Q: What does mBEEF give for VCo3Ga2 (Cmmm)?
A: The net magnetic moment is 0.36 μB per atom.

Task: estimate the DFT-LDA result for orthorhombic Fe₂BiSbO₈ (Immm, orthorhombic) (uniaxial ε_[100] = +2.4%, ε⊥ = 0).
Answer: net magnetic moment 0.00 μB per atom

Q: What does DFT (PBEsol) give for tetragonal MnFe₂ZnN (P4/mmm, tetragonal) (+2% biaxial strain in (110), no Poisson relaxation)?
A: The net magnetic moment is 0.82 μB per atom.

Task: estimate the DFT-LDA result for MnAl (Pm-3m) (-1.6% biaxial strain in the (110) plane).
Answer: net magnetic moment 0.89 μB per atom

Q: What does TASK give for MnVF6 (R-3)?
A: The net magnetic moment is 0.75 μB per atom.

Q: What does r2SCAN+rVV10 give for zinc-blende NiN (with the lattice vectors of MnN)?
A: The net magnetic moment is 0.00 μB per atom.

Task: estimate the DFT (PBEsol) result for cubic VFeCoGa (F4̄3m, cubic).
Answer: net magnetic moment 0.24 μB per atom

Q: What does rVV10 give for trigonal VSnS₃Se (P3m1, trigonal) (with the lattice vectors of VPtS₃Se)?
A: The net magnetic moment is 0.17 μB per atom.

Q: What does Hartree-Fock give for cubic Ni₂SiO₄ (Fd3̄m, cubic) (biaxially strained by -1.6% in the (110) plane)?
A: The net magnetic moment is 0.57 μB per atom.

Q: What does HSE06 hybrid DFT give for orthorhombic Sr₂IrRuFe₂Ge₄ (C222, orthorhombic) (remark: doubtful: the cells may be in different spin or electronic states, so their differences needn't come from the stated change)?
A: The net magnetic moment is 0.61 μB per atom.

Task: estimate the DFT-LDA result for Co4Al3Ge (P4/mmm) (-2% biaxial strain in the (001) plane).
Answer: net magnetic moment 0.09 μB per atom

Q: What does WC give for tetragonal Au₂NiGa (P4/mmm, tetragonal) (with the lattice vectors of Ir₂NiGa)?
A: The net magnetic moment is 0.00 μB per atom.

Task: estimate the PBEsol+SOC result for cubic TiNbMoCo (F4̄3m, cubic).
Answer: net magnetic moment 0.06 μB per atom

Task: estimate the r2SCAN+D3(BJ)-ATM result for SrRhO3 (Imma).
Answer: net magnetic moment 0.20 μB per atom

Task: estimate the HSE06 hybrid DFT result for tetragonal Fe₂B (under 8 GPa pressure).
Answer: net magnetic moment 1.68 μB per atom
As measured, Fe2B (I4/mcm) at ambient pressure has a saturation moment per atom of 1.27 μB (extrapolated to 0 K).

Task: estimate the vdW-DF result for orthorhombic CrMo₂Pt₆Zn₃ (Cmmm, orthorhombic) (remark: not the ground state).
Answer: net magnetic moment 0.27 μB per atom

Q: What does PBEsol+SOC give for FeCu2Ga4 (I4/mmm) (on the lattice of FeCu2Al4)?
A: The net magnetic moment is 0.08 μB per atom.

Q: What does PBEsol+SOC give for monoclinic CrCuTe₄ (P2/m, monoclinic)?
A: The net magnetic moment is 0.45 μB per atom.

Q: What does HISS give for tetragonal ordered Fe₃Sn₀.₅Ge₀.₅ (P4/mmm, tetragonal)?
A: The net magnetic moment is 2.22 μB per atom.

Task: estimate the DFT-LDA result for orthorhombic HfCo₅ (Cmmm, orthorhombic).
Answer: net magnetic moment 0.87 μB per atom

Task: estimate the DFT (PBEsol) result for tetragonal ErGeS (P4/nmm, tetragonal).
Answer: net magnetic moment 0.88 μB per atom

Q: What does DFT (PBEsol) give for tetragonal CoGa₂Se₄ (I4̄2m, tetragonal) (biaxially strained by +1.5% in the (001) plane)?
A: The net magnetic moment is 0.00 μB per atom.

Task: estimate the HISS result for orthorhombic Ni₅AuPd₂ (Cmmm, orthorhombic).
Answer: net magnetic moment 0.66 μB per atom

Task: estimate the r2SCAN meta-GGA result for Zr4FeNi (P4/mmm).
Answer: net magnetic moment 0.22 μB per atom